Computed values

Crystal & System & Method & Initial-state Co-C bond length for the ligand that is lost [Å] & Total Wiberg-Mayer bond index to the leaving ligand & Relaxed stretching force constant of the bond being broken [N/m] & Total Bader charge of the departing ligand in the reactant complex [e] & non-ZPE-corrected dissociation energy to fragments in their unrelaxed geometries [kJ mol⁻¹] \\
\hline
the gas-phase reaction CoCp(C2Me2)(CO) → CoCp(C2Me2) + CO & C2Me2: 2-butyne & PBE0-D3(BJ) & 1.717 & 0.99 & 333 & -0.20 & 148 \\